First-principles data

Within HSE, Sr and Zr co-doped wurtzite AlN (8.33% and 8.33% of cation sites, respectively) (zero stress, one Al40Sr4Zr4N48 special quasirandom structure (SQS)) is found to have an open-circuit longitudinal sound velocity along the c axis of 9.15 km/s.
wurtzite ZnO with Ga on 8.33% of the cation sites and compensating vacancies on 4.17% of the cation sites (stress-free, one quasi-random Zn42Ga4O48 cell) was studied in GGA-PBEsol (remark: not checked against measurements; the gap is narrow, which makes responses unsure), where its open-circuit longitudinal sound velocity along the c axis equals 6.07 km/s.